First-principles data

crystal, symmetry, system, method, shortest F-Cu distance [Å], displacement of F off the lattice site [Å]
Cu, Fm-3m, "Ru-F pair (Ru on Cu's site and F on Cu's site), 108-site supercell, 2.90 Å apart, on lattice sites 2.53 Å apart, sharing no host neighbours", DFT (r2SCAN), 2.18, 0.45